DFT results

When an additional H atom in a-W4N (in one cell, at the highest saddle of the easiest endless path, with nearby atoms W 1.70, W 1.77, W 1.80 Å away) is calculated with r²SCAN (remark: a learned potential made the glass), the imaginary vibrational frequency of H in the fixed host (lowest of three modes) is 461 cm⁻¹, the vibrational frequency of H in the fixed host (middle of three modes) is 1690 cm⁻¹ and the vibrational frequency of H in the fixed host (highest of three modes) is 2205 cm⁻¹.